Calculated properties

- substitutional N at the O site in low-density amorphous InGaZnO4 (ρ = 5.24 g/cm³), O site with Ga–O = 1.82 Å, Zn–O = 1.90 Å and In–O = 2.11 Å before defect formation: r²SCAN (remark: a learned potential made the glass; not checked against measurements, and a related check on crystals missed; one site in one model; includes a lasting rearrangement of the glass) ΔE for filling V_O with ½N2 (q = 0 → -1, EF = E_CBM, negative if favorable) 0.39 eV, ΔE for filling V_O with ½N2 (q = +2 → -1, EF = E_CBM, negative if favorable) -0.12 eV